DFT results

Compound & Case & Theory & Remark & Result \\
\hline
the gas-phase dissociative electron attachment e⁻ + SiH2(NMe3) → SiH(NMe3) + H⁻ & - & B2GP-PLYP-D3(BJ)//ωB97X-D3(BJ) & not checked against measurements & thermodynamic energy threshold E_thr at 0 K 2.73 eV \\
adlayer of IrCp on Ir(111) & 1.61 nm² cell & RPBE//rev-vdW-DF2 & not checked against measurements & mean reaction energy per adsorbate for forming the adlayer from Ir(s), CH4(g) and H2(g), at 4.3 nm⁻² 7.12 eV \\
bare Co(0001) & ordered monolayer of the phosphonic acid C4H11O3P (R-PO(OH)2 → RPO3H* + ½ H2, R = butyl), 3.81 molecules per nm², 1 per cell & BEEF-vdW on rev-vdW-DF2 geometries & this kind of calculation missed its lab check; such changes were mostly too negative & ΔWF upon coating -1.35 eV \\
B-doped wurtzite GaN with B on 8.33% of cation sites & (0001) film at 0% biaxial strain, one quasi-random Ga44B4N48 cell, single domain & LDA & the same calculation in r2SCAN+rVV10 missed its lab check & piezoelectric modulus d33,f of a laterally clamped film along the surface normal 1.61 pm/V \\